Ag2MgSiS4 (I-42m), Vac_S⁰ / r2SCAN+rVV10 / vacancy-induced change in total magnetic moment 0.00 Bohr magnetons